Calculated properties

Task: estimate the hybrid DFT (HSE06) result for V_La–Hf_La in hexagonal La₂O₃ [P-3m1] (charge +1, spin 1/2, about C1 symmetry, nucleus: O with 4 La at 2.41 to 2.68 Å, 3.61 Å from the atom with the most spin) (remark: a lower, rearranged state exists).
Answer: principal ¹⁷O hyperfine value (smallest in size) -0.04 MHz, principal ¹⁷O hyperfine value (middle in size) 0.04 MHz, principal ¹⁷O hyperfine value (largest in size) -8.91 MHz and core-polarization part of the isotropic ¹⁷O hyperfine coupling 2.41 MHz

Task: estimate the hybrid DFT (HSE06) result for a Co_Ge center in rutile GeO₂ (charge -2, spin 3/2, about D2h symmetry, nucleus: O with 2 Ge at 1.81 Å and 1 Co at 2.01 Å, 2.01 Å from the atom with the most spin, mean of 4 alike).
Answer: principal ¹⁷O hyperfine value (smallest in size) -14.7 MHz, principal ¹⁷O hyperfine value (middle in size) -15.5 MHz, principal ¹⁷O hyperfine value (largest in size) -23.2 MHz and core-polarization part of the isotropic ¹⁷O hyperfine coupling 1.53 MHz

Task: estimate the hybrid DFT (HSE06) result for Ti_Hf–F_O in ordered Hf₀.₅Zr₀.₅O₂ [Pc] (polar orthorhombic phase, Hf and Zr in alternate (001) planes, charge -1, spin 1, on the O site with 2 Hf and 1 Zr at a mean 2.11 Å, about C1 symmetry, nucleus: O with 2 Zr at 2.11 to 2.18 Å, 1 Ti at 2.16 Å and 1 Hf at 2.17 Å, 2.16 Å from the atom with the most spin).
Answer: principal ¹⁷O hyperfine value (smallest in size) 1.51 MHz, principal ¹⁷O hyperfine value (middle in size) 2.26 MHz, principal ¹⁷O hyperfine value (largest in size) 3.59 MHz and core-polarization part of the isotropic ¹⁷O hyperfine coupling 0.23 MHz

Task: estimate the hybrid DFT (HSE06) result for Ni on Zr's site in monoclinic ZrO2 [P21/c] (charge -1, spin 1/2, about C1 symmetry, nucleus: O with 2 Zr at 2.01 to 2.09 Å and 1 Ni at 2.18 Å, 2.18 Å from the atom with the most spin).
Answer: principal ¹⁷O hyperfine value (smallest in size) -40.3 MHz, principal ¹⁷O hyperfine value (middle in size) -40.7 MHz, principal ¹⁷O hyperfine value (largest in size) -73.7 MHz and core-polarization part of the isotropic ¹⁷O hyperfine coupling 8.36 MHz

Task: estimate the hybrid DFT (HSE06) result for P_Si–Al_Si in hafnon (HfSiO₄) (charge +1, spin 1/2, about Cs symmetry, nucleus: O with 1 Si at 1.63 Å and 2 Hf at 2.11 to 2.31 Å, 2.77 Å from the atom with the most spin, mean of 2 alike).
Answer: principal ¹⁷O hyperfine value (smallest in size) 0.44 MHz, principal ¹⁷O hyperfine value (middle in size) 0.56 MHz, principal ¹⁷O hyperfine value (largest in size) -16.9 MHz and core-polarization part of the isotropic ¹⁷O hyperfine coupling 4.60 MHz

Q: What does hybrid DFT (HSE06) give for V_O–V_O in indium gallium zinc oxide (InGaZnO₄) [P2/m] (Ga and Zn ordered in rows, charge +1, spin 1/2, on the O site with 3 In and 1 Zn at a mean 2.12 Å and the O site with 3 In and 1 Zn at a mean 2.12 Å, about C2h symmetry, nucleus: O with 2 Ga at 1.90 to 1.91 Å and 1 Zn at 1.95 Å, 3.21 Å from the atom with the most spin, mean of 2 alike) (remark: this charge is never the stable one)?
A: The principal ¹⁷O hyperfine value (smallest in size) is -20.6 MHz, the principal ¹⁷O hyperfine value (middle in size) is -20.7 MHz, the principal ¹⁷O hyperfine value (largest in size) is -29.5 MHz and the core-polarization part of the isotropic ¹⁷O hyperfine coupling is 1.97 MHz.

Task: estimate the hybrid DFT (HSE06) result for Os on Hf's site in monoclinic HfO2 [P21/c] (charge +1, spin 3/2, about C1 symmetry, nucleus: O with 1 Os at 1.94 Å and 2 Hf at 2.11 Å, 1.94 Å from the atom with the most spin).
Answer: principal ¹⁷O hyperfine value (smallest in size) -2.42 MHz, principal ¹⁷O hyperfine value (middle in size) 3.79 MHz, principal ¹⁷O hyperfine value (largest in size) -11.8 MHz and core-polarization part of the isotropic ¹⁷O hyperfine coupling 3.94 MHz

Q: What does hybrid DFT (HSE06) give for Ti_In–N_O in bixbyite In₂O₃ [Ia-3] (charge +3, spin 1/2, on the In site with 6 O at a mean 2.19 Å, about C1 symmetry, nucleus: O with 4 In at 2.11 to 2.27 Å, 3.41 Å from the atom with the most spin)?
A: The principal ¹⁷O hyperfine value (smallest in size) is -0.36 MHz, the principal ¹⁷O hyperfine value (middle in size) is -0.42 MHz, the principal ¹⁷O hyperfine value (largest in size) is -7.44 MHz and the core-polarization part of the isotropic ¹⁷O hyperfine coupling is 1.90 MHz.